C16Cl8N2 (P-1) by DFT-LDA → effective mass of electrons 4.06 m0
Se3Ti2 (P2_1/m) by r2SCAN meta-GGA (remark: doubtful: the average over energy may be far from the value at the Fermi level itself, and can even change the other way) → D(E) averaged from about 0.2 eV below to about 0.2 eV above EF 0.424 states/eV per atom
BeGeP4SnZn (Aem2) by PET-MAD-S 1.6 (machine-learned potential) → compression modulus 74 GPa
PtNi7 (P-6m2), +1.5% uniaxial strain along [11-20] by DFT (PBEsol) → average Poisson strain -0.478 %
Cu2LuO2ScSe2 (P4mm), ε = -4.5% along [110], all other strain components zero by mBJ → median photon energy of the optical transitions 6.132 eV
orthorhombic Ba2In2O5, biaxially strained by -0.5% in the (001) plane by DFT (PBEsol) → effective mass of electrons 0.25 m0
CuIn4O7 (C2/m) by DFT (PBEsol) → D(E) averaged from about 0.4 eV below to about 0.4 eV above EF 0.093 states/eV per atom
r-Al2Ti, biaxially strained by -1.5% in the (001) plane by rMS-RPBEl → D(E) averaged from about 0.4 eV below to about 0.4 eV above EF 0.434 states/eV per atom
MnSe (P6_3mc) by WC (remark: not the ground state) → maximum local spin moment 4.291 μ_B
Cu5Pd4 (Immm) by MACE-MPA-0 (machine-learned potential) → atomic volume 13.6 Å^3/atom
Zr2Si (P63/mmc) by DFT (PBEsol) → ΔEf -0.67 eV atom⁻¹ [measured: Zr2Si (CuAl2 type, I4/mcm): formation enthalpy -50 kcal/mol (298 K)]
Ge4HfMo2V3 (Amm2) by DFT (PBEsol) → atomic volume 15.0 Å^3/atom